DFT results

[HSE] rhombohedral Mg3CaLiN3 (R3m, #160): computed band gap = 3.3 eV
[r2SCAN+rVV10] rhombohedral Zr12MgCaO26 (R-3, #148): bulk modulus = 211 GPa
[r2SCAN+D4] trigonal AcC9(0001) (P-3m1, #164): work function = 3.6 eV
[r²SCAN] hexagonal magnesium hafnate (P63/mmc, #194): volume = 11 Å³/atom